Simulation summary

compound  case  functional  work function Φ at 20.7 nm⁻² [eV]  average Bader charge per adsorbate at a coverage of 20.7 nm⁻² [e]
Ni overlayer of adatoms on Al-terminated Ni2Al3(10-11)  1.21 nm² of surface per periodic cell  rev-vdW-DF2  5.14  -0.52